* KCdBiCl$_6$ (space group No. 149): HSE06 lattice parameter along the a axis 6.990 Å, unit-cell edge length c 6.900 Å